Calculated properties

formula  symmetry  case  functional  remark  result
As1 Cd4 Cl2 Sb1  I-4  -  optB88-vdW  doubtful: it includes the strain energy of another functional's geometry  formation energy per atom -0.48 eV atom⁻¹
Hf2CuSn  P4/mmm  -  SevenNet-l3i5 (machine-learned potential)  -  VRH shear modulus G 36.56 GPa; VRH Young's modulus 98.86 GPa; elastic stiffness coefficient c11 146.6 GPa; elastic stiffness coefficient c12 80.89 GPa; elastic stiffness coefficient c13 101.4 GPa; elastic stiffness coefficient c33 145.4 GPa
Cl1 F4 N1 O1  I4cm  under 3 GPa  vdW-DF2  -  V/N 13.4 Å^3/atom
Ge3 Mg4 N8 Si1  P1  -  PET-MAD-S 1.6 (machine-learned potential)  -  VRH shear modulus G 97.43 GPa; VRH Young's modulus 243.4 GPa; maximum zone-centre phonon frequency ω_max of the modelled cell 851.9 1/cm; formation energy referenced to the Pna21 phases of MgSiN2 and MgGeN2 2.372 meV per atom; VRH Poisson's ratio 0.249; speed of sound (longitudinal, polycrystalline) 8.411 km s⁻¹